Computed values

Task: estimate the PBEsol+D3 result for Cd3Hg2ZnSe6 (space group #6).
Answer: theoretical HOMO-LUMO energy gap ΔEHL 0.065 eV

Task: estimate the LAK result for a neutral Ge-on-Si antisite defect (GeSi) (site 1 of 4) in Sn5Ge3Si4 (space group #156) (calculated in a cell of 36 atoms).
Answer: theoretical HOMO-LUMO energy gap ΔEHL 0.000 eV

Q: What does DFT (LDA) give for a neutral As-on-Ga antisite (next to 2 As and 2 Sb) in Ga6PAs3Sb2 (space group C222) (24-atom cell)?
A: The theoretical HOMO-LUMO energy gap ΔEHL is 0.000 eV.

Task: estimate the HSE06+D3(BJ) result for a Ga atom occupying a Se lattice site (GaSe) (site 2 of 2) in selenious anhydride (SeO2) (space group #26) (site fraction 1/8).
Answer: theoretical HOMO-LUMO energy gap ΔEHL 3.181 eV, M_tot per cell 1 μ_B and largest single-site spin moment (m_max) 0.836 μ_B

Q: What does revPBE0 give for an In atom occupying a Si lattice site (InSi) in Al2SiO5 (space group #58) (site fraction 1/4)?
A: The theoretical HOMO-LUMO energy gap ΔEHL is 3.746 eV, the M_tot per cell is 1 μ_B and the largest single-site spin moment (m_max) is 0.500 μ_B.

Task: estimate the rVV10 result for an As atom occupying a Te lattice site (AsTe) in InGaSTe (space group #187) (site fraction 1/8).
Answer: theoretical HOMO-LUMO energy gap ΔEHL 0.000 eV

Task: estimate the DFT-PBEsol result for In4GaAs4Sb (space group #8).
Answer: theoretical HOMO-LUMO energy gap ΔEHL 0.000 eV

Task: estimate the RS-DDH result for a neutral H interstitial in MnB2SnO6 (space group R-3) (40-atom cell).
Answer: theoretical HOMO-LUMO energy gap ΔEHL 2.097 eV, M_tot per cell 19 μ_B and largest single-site spin moment (m_max) 4.610 μ_B